DFT results

With optB88-vdW+U, we obtain for CuSiO3 (Pmma) (remark: not the ground state) a highest spin moment of any atom of 0.705 μ_B. Calculations on SrVO$_3$ (P2$_1$/m) with r2SCAN+D3(BJ)-ATM yield a highest spin moment of any atom of 0.807 μ_B. Calculations on Hf at the vanadium position in copper(II) orthovanadate (P-1) (1 in every 4 substituted) with r²SCAN yield a highest spin moment of any atom of 0.685 μ_B. Calculations on a (0001)-oriented surface of Sr$_3$MnN$_3$ (P6$_3$/m) (10.4-Å-thick slab) with HISS yield a highest spin moment of any atom of 1.758 μ_B.